Simulation summary

## Cu2SbBr (P3m1), at a pressure of 1 GPa
LDA results
DOS within ~0.4 eV of E_F: 0.382 states/eV per atom

## HfTa2Nb3C6 (Cm)
r2SCAN results
DOS within ~0.4 eV of E_F: 0.302 states/eV per atom

## MgMn4S6 (R-3)
PBE results
DOS within ~0.4 eV of E_F: 0.548 states/eV per atom
spin polarization near the Fermi level: -3.06 %
largest local magnetic moment (spin contribution): 3.282 μ_B

## Ge2Si5C5 (Cm)
r2SCAN results
remark: doubtful
DOS within ~0.4 eV of E_F: 0.101 states/eV per atom

## HfW2CN2 (P3m1), at a pressure of 2 GPa
SCAN results
DOS within ~0.4 eV of E_F: 0.433 states/eV per atom

## InBi (P4/nmm)
PBE results
DOS within ~0.4 eV of E_F: 0.364 states/eV per atom

## CsFe2SiAs (I4mm), AFM, alternating (001) planes
PBEsol results
DOS within ~0.4 eV of E_F: 0.799 states/eV per atom
largest local magnetic moment (spin contribution): 1.350 μ_B
energy relative to the ferromagnetically initialized state: -3.39 meV per Fe atom

## Ta2Fe3Ga (P63/mmc)
revTPSS results
DOS within ~0.4 eV of E_F: 0.771 states/eV per atom
spin polarization near the Fermi level: 24.19 %
largest local magnetic moment (spin contribution): 1.688 μ_B